Computed values

MACE-MPA-0+D3(BJ) (machine-learned potential) gives rock-salt magnesium selenide a volume of 20 Å^3/atom.
PBEsol+D3(BJ) gives the (11-20) facet of hexagonal Ag1 Au2 Sn1 (space group P-6m2, No. 187) (t_film = 6.2 Å) a work function Φ of 4.4 eV.
r²SCAN gives substitutional nickel in Ag (silver) (site fraction 1/27) (remark: doubtful) a substitutional energy of 0.8 eV.
GGA-PBEsol gives neutral interstitial hydrogen in trigonal N3 Ti2 Zr1 (space group P-3m1, No. 164) (24 atoms per supercell, pure elements as reference) (remark: doubtful: it includes the strain energy of another functional's geometry) an E_form of 1.6 eV.
RPBE gives the (11-20) facet of rhombohedral Al5 As1 N2 P2 (space group R3m, No. 160) (t_film = 5.4 Å) an ionization potential of 4.9 eV.
GGA-PBEsol gives a neutral vacant molybdenum site (site 2 of 2) in monoclinic Mo2 N3 Ru1 (space group Cc, No. 9) (36 atoms per supercell, pure elements as reference) an E_form of 1.0 eV.
GGA-PBEsol predicts that the (11-20) surface of GaAlN2 (space group P3m1) (4.7 Å film) has a surface energy σ of 2.2 J m-2.
SevenNet-l3i5 (machine-learned potential) predicts that chromium on the niobium site in trigonal C1 Nb1 Ta1 (space group P3m1, No. 156) (site fraction 1/9) has a substitutional energy of 1.5 eV.
DFT-LDA predicts that the (11-20) surface of PtNiTe2 (space group R3m) (5.8 Å film) has a surface energy σ of 0.9 J m-2.
DFT-LDA gives a sheet of VAsBr (space group P3m1) (1 layer) a theoretical energy band gap of 0.0 eV.
MACE-MPA-0 (machine-learned potential) gives La substituting for Cd in CdZn2O3 (space group P3m1) (1 in 4) a substitutional energy of -4.3 eV.
GGA-PBEsol predicts that the (001) facet of ζ-Fe2N-type ditungsten carbide (t_film = 7.8 Å) has a surface energy σ of 3.8 J m-2.
PBE+D3(BJ) gives the (11-20) surface of MgZnO2 (space group P3m1) (8.2 Å film) (remark: doubtful: it includes the strain energy of another functional's geometry) a surface energy σ of 1.5 J m-2.
r²SCAN predicts that the (010) surface of Ag2CuSn (space group Pm) (16.0 Å film) (remark: doubtful: it includes the strain energy of another functional's geometry) has a surface energy σ of 0.7 J m-2.
GGA-PBE gives a 2D slab of Bi2Te3 (bismuth telluride) an electron affinity of 4.3 eV.
GGA-PBE gives monoclinic K1 Na1 Pt4 S3 Se3 (space group Cm, No. 8) an E_f of -0.6 eV/atom.
GGA-PBE gives substitutional gold in Cu (copper) (site fraction 1/27) an a of 3.657 Å, an average distance from the dopant site to its 12 nearest neighbors of 2.632 Å and a relative change in volume per atom of 2.082 %.
optB86b-vdW predicts that the (100) facet of orthorhombic Au3 K2 (space group Immm, No. 71) (t_film = 4.8 Å) (remark: doubtful) has an electronic DOS in a window of about ±0.2 eV centered on the Fermi energy of 0.299 states/eV per atom.
GGA-PBE predicts that Sb substituting for Ge (site 1 of 3) in Ge3Si3N8 (space group Cc) (1 in 6) has a substitutional energy of 3.3 eV.
GGA-PBE gives phosphorus on the boron site in tetragonal Ni2B (dinickel boride) (space group I4/mcm, No. 140) (site fraction 1/8) (remark: doubtful: it includes the strain energy of another functional's geometry) a substitutional energy of 0.0 eV.
r²SCAN gives a 2D slab of orthorhombic palladium disulfide (space group Pbca, No. 61) (4L) an ionization potential of 5.1 eV.
GGA-PBEsol gives tantalum on the zirconium site in tetragonal Ba1 O6 Sr1 Zr2 (space group I-42m, No. 121) (site fraction 1/8) a theoretical widest gap in the density of states around EF of 3.418 eV and a theoretical electronic gap between occupied and empty levels of 0.000 eV.
DFT-LDA gives the (110) facet of rutile-type iridium oxide (t_film = 16.0 Å) a work function Φ of 6.4 eV.
GGA-PBE gives indium on the tungsten site in 3R-tungsten disulfide (site fraction 1/16) (remark: doubtful: the moment doesn't fit the electron count, so bands are partly filled on this k-mesh) a net spin magnetization integrated over the cell of 0.540 μB and a maximum spin magnetic moment on a single atom of 0.069 μB.
GGA-PBEsol predicts that the (010) facet of monoclinic Ga1 In1 Sb2 (space group Cm, No. 8) (t_film = 8.7 Å) (remark: doubtful: it includes the strain energy of another functional's geometry) has a surface energy σ of 0.5 J m-2.
GGA-PBEsol gives the (001) surface of orthorhombic TiNiSi (space group Pnma) (10.4 Å film) a theoretical energy band gap of 0.0 eV.
DFT-LDA gives orthorhombic Co1 Fe2 Pt1 (space group Immm, No. 71) a magnetic moment of 1.9 μ_B/atom.
GGA-PBE predicts that purple plague (AuAl2) has an electronic DOS in a window of about ±0.4 eV centered on the Fermi energy of 0.320 states/eV per atom.
GGA-PBEsol predicts that the (110) surface of HfPdBi (space group I4mm) (11.9 Å film) has an electronic DOS in a window of about ±0.2 eV centered on the Fermi energy of 0.721 states/eV per atom.
r²SCAN predicts that a neutral vacant zirconium site in C49 zirconium disilicide (54 atoms/cell) has a mean radial shift ⟨Δr⟩ of the defect's first neighbours (negative if inward) of -0.122 Å and a largest displacement of a host atom of 0.189 Å.
GGA-PBEsol gives rhombohedral Li2 Nb1 O6 Ta1 (space group R3, No. 146) a volume of 11 Å^3/atom.
GGA-PBEsol gives the (11-20) surface of CoAgSi4 (space group R-3m) (5.7 Å film) a mean distance to the closest neighbouring atom of 2.289 Å, a geometric slab thickness excluding atomic radii of 3.934 Å and a separation of the closest pair of atoms of 2.205 Å.